formula	symmetry	functional	remark	result
Ba2OTe	P4/nmm, #129	PET-OMAD-S (machine-learned potential)	-	shear modulus (Hill average) 16.71 GPa; Young's modulus (Hill average) 43.73 GPa; elastic constant C11 61.08 GPa; elastic constant C12 45.59 GPa; elastic constant C13 14.02 GPa; elastic constant C33 74.57 GPa
Mg5Zn2O7	I4/mmm, #139	PET-MAD-S 1.6+D3(BJ) (machine-learned potential)	-	shear modulus (Hill average) 120.6 GPa; Young's modulus (Hill average) 293.3 GPa; elastic constant C11 349.0 GPa; elastic constant C12 69.04 GPa; elastic constant C13 103.6 GPa; elastic constant C33 300.3 GPa
CdHg3SSe3	Pm, #6	Stillinger-Weber (force field)	-	shear modulus (Hill average) 22.96 GPa; Young's modulus (Hill average) 60.52 GPa; highest zone-centre vibration of the computed cell 337.7 cm⁻¹; energy of mixing from Cd4SSe3 and Hg4SSe3 in the Pm structure -0.066 meV/atom; Poisson's ratio (Hill average) 0.318; longitudinal speed of sound in a polycrystal 3.387 km/s
Cd4S3Te	Cm, #8	N12	-	shear modulus (Hill average) 17.22 GPa; Young's modulus (Hill average) 46.51 GPa; Poisson's ratio (Hill average) 0.351; longitudinal speed of sound in a polycrystal 3.806 km/s; transverse speed of sound in a polycrystal 1.826 km/s
AgGa2PSe2	I-4m2, #119	PET-MAD-S 1.6 (machine-learned potential)	-	shear modulus (Hill average) 24.13 GPa; Young's modulus (Hill average) 63.85 GPa; elastic constant C11 103.7 GPa; elastic constant C12 25.15 GPa; elastic constant C13 47.28 GPa; elastic constant C33 95.83 GPa
ErGeS	P4/nmm	MACE-MPA-0 (machine-learned potential)	-	shear modulus (Hill average) 48.04 GPa; Young's modulus (Hill average) 120.8 GPa; elastic constant C11 151.1 GPa; elastic constant C12 73.89 GPa; elastic constant C13 44.75 GPa; elastic constant C33 126.0 GPa
Mg3Au2In	P4/mmm, #123	MACE-MPA-0 (machine-learned potential)	-	shear modulus (Hill average) 20.66 GPa; Young's modulus (Hill average) 55.01 GPa; elastic constant C11 73.90 GPa; elastic constant C12 47.98 GPa; elastic constant C13 46.46 GPa; elastic constant C33 62.29 GPa
MnPd2Pt	P4/mmm, #123	MACE-MPA-0 (machine-learned potential)	-	shear modulus (Hill average) 65.01 GPa; Young's modulus (Hill average) 172.5 GPa; elastic constant C11 214.6 GPa; elastic constant C12 133.7 GPa; elastic constant C13 142.9 GPa; elastic constant C33 228.6 GPa
TaFeIrAl	F-43m	PET-OMat-S (machine-learned potential)	-	shear modulus (Hill average) 47.57 GPa; Young's modulus (Hill average) 133.7 GPa; elastic constant C11 250.9 GPa; elastic constant C12 225.0 GPa; elastic constant C44 104.5 GPa; Poisson's ratio (Hill average) 0.405
TaVGe	Fmmm	PET-MAD-S 1.6 (machine-learned potential)	-	shear modulus (Hill average) 93.79 GPa; Young's modulus (Hill average) 238.4 GPa; Poisson's ratio (Hill average) 0.271; longitudinal speed of sound in a polycrystal 5.210 km/s; transverse speed of sound in a polycrystal 2.921 km/s; elastic Debye temperature 389.6 K
YSc3Ag4	P4/mmm, #123	SevenNet-0 (machine-learned potential)	-	shear modulus (Hill average) 12.95 GPa; Young's modulus (Hill average) 36.58 GPa; elastic constant C11 93.47 GPa; elastic constant C12 51.72 GPa; elastic constant C13 63.61 GPa; elastic constant C33 77.35 GPa
CaYPt2	P4/mmm, #123	PET-MAD-S 1.6 (machine-learned potential)	-	shear modulus (Hill average) 35.08 GPa; Young's modulus (Hill average) 90.73 GPa; elastic constant C11 121.5 GPa; elastic constant C12 54.87 GPa; elastic constant C13 47.24 GPa; elastic constant C33 116.7 GPa
Hf3Co4Zn	R-3m	MACE-MPA-0 (machine-learned potential)	-	shear modulus (Hill average) 57.61 GPa; Young's modulus (Hill average) 154.5 GPa; elastic constant C11 255.1 GPa; elastic constant C12 125.6 GPa; elastic constant C13 105.9 GPa; elastic constant C33 271.1 GPa
Pd2Cu2InSn	I4mm, #107	PET-OMAD-S (machine-learned potential)	-	shear modulus (Hill average) 31.47 GPa; Young's modulus (Hill average) 86.89 GPa; elastic constant C11 148.7 GPa; elastic constant C12 114.2 GPa; elastic constant C13 108.2 GPa; elastic constant C33 137.4 GPa
PbNi2Sn2O7	I4/mmm, #139	SevenNet-0 (machine-learned potential)	not the ground state	shear modulus (Hill average) 60.30 GPa; Young's modulus (Hill average) 160.2 GPa; elastic constant C11 264.0 GPa; elastic constant C12 119.9 GPa; elastic constant C13 100.3 GPa; elastic constant C33 235.3 GPa
ScZrPd6	P4/mmm	PET-OMat-S (machine-learned potential)	-	shear modulus (Hill average) 71.84 GPa; Young's modulus (Hill average) 186.7 GPa; elastic constant C11 265.1 GPa; elastic constant C12 78.09 GPa; elastic constant C13 122.4 GPa; elastic constant C33 221.7 GPa
Mg4Cu2SnGe	P-6m2, #187	PET-MAD-S 1.6 (machine-learned potential)	-	shear modulus (Hill average) 23.20 GPa; Young's modulus (Hill average) 61.42 GPa; elastic constant C11 105.2 GPa; elastic constant C12 70.19 GPa; elastic constant C13 30.13 GPa; elastic constant C33 74.83 GPa
HfWS2Te2	P-6m2, #187	vdW-DF2	-	shear modulus (Hill average) 17.23 GPa; Young's modulus (Hill average) 44.27 GPa; elastic constant C11 115.9 GPa; elastic constant C12 36.94 GPa; elastic constant C13 8.82 GPa; elastic constant C33 33.71 GPa
CdSiF6	Fm-3m	SevenNet-0 (machine-learned potential)	-	shear modulus (Hill average) 22.04 GPa; Young's modulus (Hill average) 60.55 GPa; elastic constant C11 156.9 GPa; elastic constant C12 41.30 GPa; elastic constant C44 10.00 GPa; Poisson's ratio (Hill average) 0.374
Ca4Zn2SbAsBi2	Cm, #8	DFT-PBEsol	-	shear modulus (Hill average) 26.37 GPa; Young's modulus (Hill average) 65.35 GPa; Poisson's ratio (Hill average) 0.239; longitudinal speed of sound in a polycrystal 3.690 km/s; transverse speed of sound in a polycrystal 2.160 km/s; elastic Debye temperature 238.8 K
Pb2CdSeSTe	Cm	DFT-PBEsol	-	shear modulus (Hill average) 21.80 GPa; Young's modulus (Hill average) 57.98 GPa; highest zone-centre vibration of the computed cell 203.3 cm⁻¹; energy of mixing from Pb2CdSe2Te and Pb2CdS2Te in the P3m1 structure 3.473 meV/atom; Poisson's ratio (Hill average) 0.330; longitudinal speed of sound in a polycrystal 3.303 km/s
InGaSc4N6	Cm, #8	PET-OMat-S (machine-learned potential)	-	shear modulus (Hill average) 58.47 GPa; Young's modulus (Hill average) 153.6 GPa; Poisson's ratio (Hill average) 0.314; longitudinal speed of sound in a polycrystal 6.870 km/s; transverse speed of sound in a polycrystal 3.581 km/s; elastic Debye temperature 499.6 K
Y4ZrTa3As4	C2/m, #12	PET-OMat-S (machine-learned potential)	-	shear modulus (Hill average) 57.00 GPa; Young's modulus (Hill average) 144.9 GPa; highest zone-centre vibration of the computed cell 242.4 cm⁻¹; energy of mixing from YZrAs and YTaAs in the I4/mmm structure 8.928 meV/atom; Poisson's ratio (Hill average) 0.271; longitudinal speed of sound in a polycrystal 4.617 km/s
GaIn4As3P2	R3m	DFT-PBEsol	-	shear modulus (Hill average) 29.66 GPa; Young's modulus (Hill average) 76.58 GPa; elastic constant C11 104.2 GPa; elastic constant C12 41.28 GPa; elastic constant C13 35.17 GPa; elastic constant C33 118.5 GPa